{"compound": "reaction cyclo[CCCHCHCH]* → CCHCHCHC* on Si-terminated ZrSi2(021) (axes c < a < b)", "method": "harmonic transition-state theory on RPBE//rev-vdW-DF2", "remark": "the saddle has no imaginary mode on a rigid slab", "log10 of the forward rate constant in s⁻¹ (200 °C)": 1.4, "log10 of the forward rate constant in s⁻¹ (300 °C)": 3.4, "log10 of the forward rate constant in s⁻¹ (400 °C)": 4.9, "log10 of the backward rate constant in s⁻¹ (300 °C)": 9.3}
{"compound": "amorphous Ta₂O₅ film surface with an areal OH density of 4.7/nm²", "system": "tetrakis(dimethylamido)hafnium adsorbed on a full inhibitor layer of butanethiol (bound by BuSH + OH* → C4H9S* + H2O; 3.1 per nm²), 1.27 nm² cell", "method": "rev-vdW-DF2//r2SCAN+rVV10", "remark": "not checked against measurements; one patch of a glass that a learned potential made; the slab has a lower form", "molecular adsorption energy (negative if bound) [eV]": -1.19}
{"compound": "Ru(0001) + 4.0 Cl nm⁻² (terrace)", "system": "etch step *RuCl3 + *Cl → RuCl4(g) (the Ru is an adatom, and takes Cl from the terrace), 1.01 nm² cell", "method": "r2SCAN+rVV10", "remark": "the saddle may be that of another motion", "Ru-Cl distance at the transition state (a bond that the reaction forms) [Å]": 3.81, "Ru-Cl distance at the transition state (a bond that the reaction breaks, shorter of two) [Å]": 2.42, "Ru-Cl distance at the transition state (a bond that the reaction breaks, longer of two) [Å]": 2.83, "lower bound on the transition state's imaginary frequency [cm-1]": 61}
{"compound": "system of two uncharged W atoms in free space", "system": "lowest electronic state found, head-on collision, by centre-of-mass energy", "method": "scalar-relativistic LDA", "remark": "not checked against measurements", "distance of closest approach (at 300 eV) [Å]": 0.972, "distance of closest approach (at 1000 eV) [Å]": 0.754, "distance of closest approach (at 3000 eV) [Å]": 0.576}
{"compound": "ZrO₂ (polar orthorhombic, Pca2_1) co-doped with Y on 12.5% and Ce on 6.25% of cation sites, with charge-compensating vacancies on 3.12% of the O sublattice", "system": "stress-free, one quasi-random Zr26Y4Ce2O62 cell, single domain, axis 1 the long one and 3 along the polarization as counted from fluorite", "method": "r2SCAN", "remark": "not checked against measurements; the polar phase is strongly distorted", "piezoelectric constant e33 [C/m²]": -0.43, "piezoelectric constant e31 [C/m²]": -0.20, "piezoelectric constant e32 [C/m²]": -0.90, "piezoelectric constant e15 [C/m²]": 0.06, "piezoelectric constant e24 [C/m²]": 0.79}
{"compound": "amorphous In-Ga-Zn oxide (In:Ga:Zn = 2:1:1)", "system": "O atom (bonded to 2 In and 1 Zn; 3.35 Å from the defect) at an O vacancy (charge 0; the missing O was bonded to 1 In, 1 Ga and 1 Zn; nearest metals Ga at 1.5 Å, In at 1.9 Å, Zn at 2.5 Å, Ga at 3.4 Å and Zn at 3.5 Å)", "method": "r2SCAN", "remark": "such values missed their lab check; a learned potential made the glass", "quadrupole coupling C_Q of ¹⁷O [MHz]": 5.13, "field-gradient asymmetry η": 0.16}
{"compound": "free-standing (110) slab of polar orthorhombic (Pca21) ZrO₂ with 8 cation layers", "system": "polar axis c, with 3 × (O replaced by NH) on each face per 37 Å² cell", "method": "r2SCAN+rVV10", "remark": "not checked against measurements", "surface stress along the cell's 5.08 Å edge (positive if tensile) [N/m]": -3.22, "surface stress perpendicular to the cell's 5.08 Å edge (positive if tensile) [N/m]": 4.13, "magnitude of the shear surface stress along the cell's 5.08 Å edge [N/m]": 0.07}
{"compound": "β-Si3N4(0001) with 6.0 F and 6.0 NH per nm²", "system": "ligand transfer F* + Si(CH3)4 → CH3* + SiF(CH3)3, which hands CH3 to a top Si atom (originally bonded to 3 N and 1 F), 1.50 nm² cell", "method": "rev-vdW-DF2//r2SCAN+rVV10", "remark": "r2SCAN+rVV10 missed its lab check on barriers; a lower path may exist", "activation barrier (from the adsorbed state) [eV]": 3.32, "transition-state energy (relative to the separated reactants) [eV]": 3.01, "reverse barrier (from the adsorbed products) [eV]": 3.45, "overall barrier (largest rise from any state to a later one, desorption included) [eV]": 3.32}
{"compound": "monoclinic HfO₂", "system": "Pd_Hf center, net spin 0 μB at charge 0 and 1 μB at charge -1", "method": "HISS", "remark": "this method missed its lab check", "transition level above valence band (0/-1) [eV]": 2.66, "transition level below conduction band (0/-1) [eV]": 3.92}
{"compound": "TaN", "space_group": "P-6m2", "system": "freestanding (0001) thin film (t = 0.43 nm), 3 atomic layers, both faces Ta-terminated", "method": "r2SCAN", "remark": "this method missed its lab check on elements' work functions; magnetic here, unlike the bulk, perhaps spuriously", "work function [eV]": 4.99}
{"compound": "homogeneous gas-phase protolytic reaction between MoOCl₄ and HI producing MoOCl₃I and HCl", "method": "transition-state theory with Eckart tunneling on r2SCAN-D4//ωB97X-D3(BJ)", "remark": "the same calculation in ωB97M-V missed its lab check on rates", "log10 of the rate constant in cm³ molecule⁻¹ s⁻¹ (100 °C, high-pressure limit)": -19.9, "log10 of the rate constant in cm³ molecule⁻¹ s⁻¹ (200 °C, high-pressure limit)": -18.5, "log10 of the rate constant in cm³ molecule⁻¹ s⁻¹ (300 °C, high-pressure limit)": -17.5, "log10 of the rate constant in cm³ molecule⁻¹ s⁻¹ (400 °C, high-pressure limit)": -16.8}
{"compound": "ligand substitution [Au(H₂O)₂]⁺ + C₂H₂N₃⁻ → [Au(C₂H₃N₃)(OH)] + H₂O in aqueous solution", "system": "ligand, in any protonation state: 1,2,4-triazole", "method": "r2SCAN-D4/SMD//B3LYP-D4 with 12 explicit outer waters", "remark": "the same calculation in ωB97M-V/SMD missed its lab check; the method's mean absolute error on like measurements is 1.9 log units", "log10 of the binding constant at 25 °C": 13.0}
{"compound": "the gas-phase reaction PH2(NMe2) → PH + HNMe2", "method": "CCSD(T)//PBE0-D3(BJ)", "remark": "not checked against measurements", "reaction enthalpy at 298 K [kJ/mol]": 202.3}
{"compound": "gaseous TaF5(PH3)⁻", "system": "doublet, anion of: pentafluoro(phosphine)tantalum", "method": "ωB97X-D3(BJ)", "highest Hirshfeld spin population on one F atom": 0.06, "Hirshfeld spin population on the phosphine ligand": 0.18}
{"compound": "polar orthorhombic ZrO₂ (space group 29) with cation-site Ba at 3.12% and compensating O vacancies on 1.56% of the O sublattice", "system": "(001) film at -3% biaxial strain, one quasi-random Zr31BaO63 cell, uniform polarization reversal with oxygen crossing the cation planes, through Pbcm", "method": "PBEsol", "remark": "the same calculation in r2SCAN+rVV10 missed its lab check; real films switch at far lower fields", "intrinsic coercive field from the path's steepest slope (forward) [MV/cm]": 17.7, "intrinsic coercive field from the path's steepest slope (backward) [MV/cm]": 15.1}
{"compound": "bare AlN(10-10) surface", "system": "C atom (bonded to 3 H and C) of intact adsorbed EtSH, coverage 1.08 per nm²", "method": "r2SCAN ΔSCF on r2SCAN+rVV10 geometries", "remark": "not checked against measurements; at best metastable, as a reacted form is lower", "core-level C 1s binding-energy shift (relative to C bonded to 3 H and C in gaseous EtSH) [eV]": -0.42, "initial-state part of the C 1s shift (relative to C bonded to 3 H and C in gaseous EtSH) [eV]": 0.74, "final-state (screening) part of the C 1s shift (relative to C bonded to 3 H and C in gaseous EtSH) [eV]": -1.16}
{"compound": "amorphous In-Ga oxide (In:Ga = 1:5)", "system": "O atom (bonded to 3 Ga; 3.44 Å from the defect) at interstitial H (charge -1; as a hydroxyl; nearest metals Ga at 2.6 Å, Ga at 2.6 Å, Ga at 2.7 Å, Ga at 2.8 Å and Ga at 2.8 Å)", "method": "LAK on r2SCAN geometries", "remark": "such values missed their lab check; a learned potential made the glass; metals trap two of the electrons, and in HSE06 such forms are almost never as stable as charge +1; includes a lasting rearrangement of the glass", "quadrupole coupling C_Q of ¹⁷O [MHz]": 6.44}
{"compound": "coherently strained Re on Pt(111)", "system": "2 monolayers", "method": "r2SCAN+rVV10", "remark": "the slab's magnetism may be an artefact", "work function [eV]": 5.04, "shortest distance from the first layer to substrate Pt [Å]": 2.73, "Bader charge per atom of the first layer [e]": 0.34, "magnitude of the top layer's Hirshfeld spin moment per atom [μB]": 0.00, "top layer's d-band centre relative to the Fermi level [eV]": -0.46}
{"compound": "Cl atom transfer from adsorbed SiClF to the Si-terminated (112) surface of tetragonal MoSi₂, leaving SiF*", "method": "rev-vdW-DF2", "remark": "not checked against measurements; the surface itself rearranges", "reaction energy (each species adsorbed separately) [eV]": -0.19}
{"compound": "Ti vacancy in a stack of amorphous HfO2 between Ti3AlC(001) electrodes", "system": "in the electrode's outer plane at interface 1, at a site bonded to 4 Al + 1 C + 1 O, 7.2×10¹³ per cm²", "method": "r2SCAN", "remark": "one site in one model; includes a wider rearrangement of the stack; the oxide holds a little charge at the Fermi level; only its sign was checked against measurements", "shift of the electron barrier (positive if the effective work function rises) [eV]": 0.15}
{"compound": "H-terminated Ge(110) except at the reaction site", "system": "reaction SiH2Cl* + H* → SiH2* + HCl(g) (elimination from an adsorbed fragment; the group's Cl leaves with the other site's H) at two bonded surface atoms (Ge-SiH2Cl and Ge-H), 1.36 nm² cell", "method": "HSE06-D3(BJ)//r2SCAN+rVV10", "remark": "not checked against measurements; other bonds change too", "reaction energy (to the separated products) [eV]": 2.50, "reaction energy (to the adsorbed products, before desorption) [eV]": 2.16, "desorption energy of the gaseous product [eV]": 0.34}
{"compound": "restructured amorphous SiO₂ surface bearing free OH groups following uptake of 0.7 HF per nm²", "system": "removal of one surface atom as H2O(g), 1.45 nm² cell", "method": "r2SCAN+rVV10", "remark": "not checked against measurements; a rebuilt layer, which a real surface needn't reach; an upper bound; one patch of a glass that a learned potential made", "removal energy (at the easiest site found, with any ligands taken from the surface) [eV]": 2.01}
{"compound": "polar orthorhombic ZrO₂ (space group 29) with a cation-site Ge fraction of 6.25%", "system": "(001) film at 0% biaxial strain, one quasi-random Zr30Ge2O64 cell, uniform polarization reversal with oxygen crossing the cation planes, through Pbcm", "method": "LDA", "remark": "not checked against measurements", "switching barrier [meV per formula unit]": 138.4, "energy of the reversed state relative to the start, with the dopants left in place [meV per formula unit]": 0.4, "spontaneous polarization (half the charge switched along c) [μC/cm²]": 75.4}
{"compound": "a shorted capacitor of tetragonal (P4mm) PbTiO3 (001) between V(001) electrodes", "system": "17 cation planes thick, ending in TiO2, bcc V strained to fit the film, abrupt single-domain model, planes counted from the interface that the polarization points away from", "method": "r2SCAN+rVV10", "remark": "not checked against measurements; the electrode is strained by up to 7.9%", "out-of-plane polar cation-anion offset in cation plane 13 [Å]": 0.29, "out-of-plane polar cation-anion offset in cation plane 14 [Å]": 0.36, "out-of-plane polar cation-anion offset in cation plane 15 [Å]": 0.24, "out-of-plane polar cation-anion offset in cation plane 16 [Å]": 0.30, "out-of-plane polar cation-anion offset in cation plane 17 [Å]": 0.10}
{"compound": "isolated neutral Cu–In diatomic system", "system": "lowest electronic state found, relative to the separate atoms", "method": "scalar-relativistic ωB97M-V", "remark": "not checked against measurements", "interaction energy (2.2 Å apart) [eV]": -1.485}
{"compound": "bare W(110)", "system": "reaction [C2H6N]* + HfCp2Cl2 → Cl* + [C2H6N]Hf(C5H5)2Cl (HfCp2Cl2 = dichlorobis(cyclopentadienyl)hafnium) at a full inhibitor layer of bis(dimethylamino)dimethylsilane (bound by SiMe2(NMe2)2 → SiC4H12N* + C2H6N*; 1.3 per nm²), 1.48 nm² cell, gas at 10 Pa", "method": "transition-state theory on optB88-vdW//r2SCAN+rVV10", "remark": "not checked against measurements; from a constrained structure, not a true saddle; with estimated vibrations", "log10 of the net rate per site in s⁻¹, ignoring competing reactions (150 °C)": -15.6, "log10 of the net rate per site in s⁻¹, ignoring competing reactions (250 °C)": -13.0, "log10 of the net rate per site in s⁻¹, ignoring competing reactions (350 °C)": -11.2}
{"compound": "amorphous TiO2 with 4.1 OH per nm²", "system": "reaction O-H* + HfCpCl3 → O-Hf(C5H5)Cl2* + HCl (HfCpCl3 = trichloro(cyclopentadienyl)hafnium), 1.46 nm² cell, gas at 10 Pa", "method": "transition-state theory on ωB97M-V//r2SCAN+rVV10", "remark": "r2SCAN+rVV10 missed its lab check on sticking probabilities; one patch of a glass that a learned potential made; with estimated vibrations", "log10 of the net rate per site in s⁻¹, ignoring competing reactions (150 °C)": 4.1, "log10 of the net rate per site in s⁻¹, ignoring competing reactions (250 °C)": 4.1, "log10 of the net rate per site in s⁻¹, ignoring competing reactions (350 °C)": 4.1, "log10 of the net rate per site in s⁻¹, ignoring competing reactions (450 °C)": 4.0}
{"compound": "gaseous SiHFI⁺", "system": "singlet, cation of: fluoroiodosilyl radical", "method": "ωB97X-D3(BJ)", "Si-H distance [Å]": 1.464, "Si-F distance [Å]": 1.549, "Si-I distance [Å]": 2.279, "F-Si-H angle [degrees]": 114, "F-Si-I angle [degrees]": 120, "H-Si-I angle [degrees]": 126}
{"compound": "180° ferroelectric domain wall lying in the (21-30) plane of wurtzite Al₀.₃₃₃Ga₀.₆₆₇N", "system": "an IDB* with a kink every 2½ cells, whose step moves those kinks, one random arrangement of 216 sites", "method": "PBEsol on r2SCAN+rVV10 geometries", "remark": "not checked against measurements", "wall energy [mJ/m²]": 347}
{"compound": "gaseous ReI3", "system": "name: rhenium triiodide", "method": "ωB97M-V//ωB97X-D3(BJ)", "Re 5d share of the extra electron's orbital in the relaxed anion [%]": 49, "I 5p share of the extra electron's orbital in the relaxed anion [%]": 47, "root-mean-square radius of the extra electron's orbital in the relaxed anion [Å]": 2.3}
{"compound": "Si", "system": "Al_Si-Au_Si pair, charge -2, atom: Au with 3 Si at 2.36 Å and 1 Al at 2.47 Å, part of the defect", "method": "HSE06 ΔSCF on r2SCAN geometries", "remark": "such values missed their lab check, which had only other elements; the reference defect: the ground state's spin is unsure; one k-point can split like atoms by about 0.3 eV; the frozen core may make Au's shifts too large", "core-level Au 4f binding-energy shift (relative to Au on Si's site at charge -1) [eV]": -0.42}
{"compound": "oxidation of Si(GeH₃)(SiH₃)(OH)-H (a cluster analogue of SiGe) at its Si-H bond by ethaneperoxoic acid in aqueous media", "system": "3 further explicit waters, etchant at 1 mol/L, an alternative to the lowest path found, multistep oxidation", "method": "ωB97M-V/C-PCM//B3LYP-D4", "remark": "this method missed its lab check", "Gibbs energy barrier at 25 °C (largest rise from the reactants or any minimum reached first) [kJ/mol]": 119.4}